Simulation summary

DFT-PBEsol predicts that AlGaP2 [P-4m2] (3 + 3 superlattice) has a cell volume per atom of 20.3 Å³/atom.